Computed values

When neutral H_i in NpAsS (P4/nmm, no. 129) (24-atom supercell, referenced to the pure elements) is calculated with SevenNet-l3i5 (machine-learned potential), the ΔEf is 1.0 eV. When PbSiGe16C2 (Pm, no. 6) is calculated with GFN1-xTB (tight binding), the mean atomic volume is 23 Å3/atom. When the (10-11) face of Li2SrAg2P2 (R-3m, no. 166) (7.4 Å thick film) is calculated with DFT-r2SCAN, the surface energy γ is 1.0 J/m^2. When the (010) face of Cd2HgS2Se (Imm2, no. 44) (8.4 Å thick film) is calculated with DFT-PBEsol, the ionization potential is 5.6 eV. When the (100) face of Fe3Pt4Ni2 (C2/m, no. 12) (7.8 Å thick film) is calculated with DFT-PBEsol, the density of states within about 0.2 eV of the Fermi energy is 1.080 states/eV per atom and the largest single-site spin moment (m_max) is 3.070 μ_B. We ran r2SCAN+rVV10 on Ta2MoN3 (P-6m2, no. 187) and found that its density of states within about 0.2 eV of the Fermi energy is 0.383 states/eV per atom. We ran DFT-r2SCAN on neutral Y_i in YMo6Se8 (R-3, no. 148) (30-atom supercell, referenced to the pure elements) and found that its ΔEf is -0.9 eV. We ran DFT-HSE06 on Si_Ga in CuGa4AlTe8 (P-42m, no. 111) (sublattice concentration 1/8) (remark: doubtful) and found that its M_tot per cell is 0.000 μ_B and its largest single-site spin moment (m_max) is 0.000 μ_B. We ran r2SCAN+rVV10 on ordered Zr2.5Ti0.5Zn2 (P4/mmm, no. 123) and found that its mean atomic volume is 19 Å3/atom. When Sr2CoVO6 (Fm-3m) is calculated with PET-OMat-S (machine-learned potential), the K0 is 154 GPa. We ran r2SCAN+rVV10 on Pt_Cu in chalcopyrite CuBSe2 (I-42d, no. 122) (sublattice concentration 1/10) and found that its M_tot per cell is 1 μ_B and its largest single-site spin moment (m_max) is 0.393 μ_B. We ran DFT-r2SCAN on Zr3AlSe (Cmcm, no. 63) and found that its density of states within about 0.4 eV of the Fermi energy is 0.557 states/eV per atom, its arithmetic mean of the Voigt and Reuss shear moduli is 55.65 GPa, its Young's modulus (Voigt–Reuss–Hill average) is 142.9 GPa, its Hill-averaged Poisson ratio is 0.284, its vL (polycrystal) is 5.611 km/s and its transverse sound velocity vt of the polycrystalline aggregate is 3.082 km/s. We ran r2SCAN+rVV10 on a neutral Te vacancy in a sheet of Cr2PdTe6 (36-atom cell) (remark: doubtful: the moment doesn't fit the electron count, so bands are partly filled on this k-mesh) and found that its M_tot per cell is 21.33 μ_B and its largest single-site spin moment (m_max) is 3.217 μ_B. When Sr3Nb2O8 (R-3m, no. 166) is calculated with GW (G0W0 from HSE06), the median optical transition energy E_med is 10.48 eV. When In2Ga3PSb4 (R3m, no. 160) is calculated with HSE12s+SOC (remark: doubtful: the k-points may have missed a band edge, or a crossing of bands), the calculated E_gap is 0.3 eV. We ran MVS on a sheet of LiO2Cl (P42/ncm) (1 layer) and found that its ionization potential is 5.4 eV.